We ran DD-r²SCANH on rhombohedral LiLuS2 (R-3m, rhombohedral) (biaxially strained by -4.5% in the (0001) plane) and found that its calculated E_g (direct) is 4.300 eV.
When orthorhombic iodine(V) fluoride (Cmc2_1, orthorhombic) is calculated with rVV10, the calculated E_g (direct) is 5.039 eV.
We ran HSE06 on rhombohedral InAl6Sb7 (R3, rhombohedral) and found that its calculated E_g (direct) is 1.967 eV and its directionally averaged hole effective mass (harmonic mean) is 0.184 mₑ.
We ran vdW-DF-C09 on monoclinic AlB3P3As (Cm, monoclinic) and found that its calculated E_g (direct) is 0.911 eV.
When tetragonal SrMgTi2N4 (P4mm, tetragonal) is calculated with GLLB-SC, the calculated E_g (direct) is 2.088 eV.
We ran SCAN on monoclinic K2Li2HfSe4 (C2/m, monoclinic) and found that its calculated E_g (direct) is 1.353 eV.
We ran N12-SX on CdI2-type tin(IV) selenide (+1.5% (10-10) biaxial strain, out-of-plane dimension fixed) and found that its calculated E_g (direct) is 1.907 eV and its directionally averaged hole effective mass (harmonic mean) is 0.441 mₑ. Experiment gives unstrained SnSe2 (CdI2 type, P-3m1) a smallest direct gap of 1.62 eV (single crystal, 300 K, forbidden direct transitions, optical absorption edge).
When C2H6Cl5SeTa (Cmc21) (+2.25% shear strain between [001] and [100]) is calculated with HSE06+D3(BJ) (remark: doubtful: the cell may not be fully relaxed), the calculated E_g (direct) is 3.252 eV.
When rocksalt zinc(II) oxide (uniaxial [001] strain of +1.5%, laterally clamped) is calculated with sX-LDA, the calculated E_g (direct) is 3.619 eV. Experimentally, unstrained ZnO (P63mc) has a band gap of 3.44 eV.
We ran MN15 on rhombohedral LaAlS3 (R-3c, rhombohedral) (-1.5% uniaxial strain parallel to [1-100]) (remark: doubtful: the cells may differ in a second way, such as a distortion that only some of them made, so their differences needn't come from the stated change) and found that its calculated E_g (direct) is 4.081 eV.
When monoclinic C10H8N2S2 (P2_1/c, monoclinic) (P = 0.5 GPa) is calculated with HSE06+D3, the calculated E_g (direct) is 3.945 eV.
When BaZnGe2O6 (R-3) (on the lattice of SrZnGe2O6) is calculated with WC, the calculated E_g (direct) is 3.304 eV.